Calculated properties

| Compound | Symmetry | Theory | Density [g/cm³] | Energy above competing phases [meV/atom] | Cohesive energy [eV/atom] | States at Fermi level [per eV per atom] |
|---|---|---|---|---|---|---|
| Ni3Cu2Ga5 | P4/mmm, no. 123 | DFT (r2SCAN) | 8.73 | 124 | 3.81 | 0.28 |